formula & space group & functional & theoretical smallest direct gap [eV] \\
\hline
trigonal strontium titanium zirconium oxide Sr$_3$Ti$_2$ZrO$_9$ & P$\bar{3}$m1 & HISS & 4.765 \\